DD-PBE0 on HSE06 geometries run on Si, point defect Mg_{Si}, charge 0, spin 1, about C3v symmetry, nucleus: Si with 3 Si at 2.33 Å and 1 Mg at 2.49 Å, 4.18 Å from the atom with the most spin (remark: rough, as it's sensitive to the k-mesh; the isotropic part lacks core polarization) finished: isotropic part of the ²⁹Si hyperfine tensor = 5.28 MHz, silicon-29 dipolar hyperfine coupling constant (A∥ − A_iso)/2 = 0.38 MHz